a-InGaZnO4 obtained at a quenching rate of 270 K ps⁻¹, Ga atom (neighbours O at 1.85, 1.85, 1.90 and 1.90 Å; nearest metal Zn at 2.87 Å; 2.46 Å from the defect) at interstitial H (charge +1; as a hydroxyl; nearest metals Zn at 2.3 Å, Zn at 2.4 Å, Ga at 2.5 Å, Ga at 2.8 Å and In at 3.2 Å) | DFT (r2SCAN) (remark: such values missed their lab check; a learned potential made the glass; the sign means little, as η is near 1) | quadrupole coupling C_Q of ⁷¹Ga -6.8 MHz | field-gradient asymmetry η 0.97